Computed values

When initially bare m-ZrO₂(-111) at an oxygen replacement density of 0.8 nm⁻², with 2 Cl taking the place of each O (1.33 nm² cell) is calculated with r2SCAN+rVV10 (remark: from a provisional projection), the arithmetic mean of the Cl-Zr ICOHP over added Cl atoms bonded to 2 Zr is -2.60 eV and the average covalent bond order ICOBI between Cl and Zr for newly added Cl bonded to 2 Zr is 0.41.